MS0 run on CdMgO2 (Pmmn) (remark: doubtful: it includes the strain energy of another functional's geometry) finished: energy of formation = -1.93 eV per atom
r2SCAN+rVV10 run on ZnVSrF6 (P312) (remark: doubtful: it includes the strain energy of another functional's geometry) finished: energy of formation = -3.28 eV per atom